Calculated properties

At the r²SCAN level, magnesium rhodium carbide (MgRh₃C) (Pm3̄m) shows a DOS at EF of 0.69 per eV per atom.
At the r²SCAN level, intermetallic Sc₂CoAl₃ (P6₃/mmc) shows a DOS at EF of 0.23 per eV per atom.
According to r²SCAN, Hf3CoGe3 (C2/m) has a DOS at EF of 0.39 per eV per atom.
At the r²SCAN level, intermetallic Sc₃MgPd₁₂ (P4/mmm) shows a DOS at EF of 0.71 per eV per atom.
According to r2SCAN+rVV10, rubidium potassium tin antimonide (RbK₂SnSb₃) (Cm) has a DOS at EF of 0.015 per eV per atom.
At the r²SCAN level, intermetallic CaAg₄Au (F4̄3m) shows a DOS at EF of 0.36 per eV per atom.
According to r²SCAN, barium gadolinium boride (BaGdB₁₂) (P4/mmm) has a DOS at EF of 0.085 per eV per atom.
According to r²SCAN, C15 TiFe2 (Fd-3m) has a DOS at EF of 0.70 per eV per atom.